First-principles data

| Compound | Space group | Case | Functional | Result |
|---|---|---|---|---|
| Mo2O3 | Ia-3 | - | r²SCAN+U | mass per unit volume 6.41 g/cm³ |
| Sc2Ge2Te5 | Cm | - | r²SCAN+rVV10 | mass per unit volume 5.63 g/cm³; energy relative to the most stable decomposition products 26 meV atom⁻¹; N(EF) 0.05 per eV per atom |
| hexagonal NbAgS2 | P6_3/mmc, no. 194 | no spin | r²SCAN+rVV10 | mass per unit volume 5.83 g/cm³; energy of cohesion 4.97 eV atom⁻¹; N(EF) 0.097 per eV per atom |
| tetragonal SiB10P10 | I4_1md, no. 109 | - | DFT (PBEsol) | mass per unit volume 2.97 g/cm³; energy relative to the most stable decomposition products 27 meV atom⁻¹ |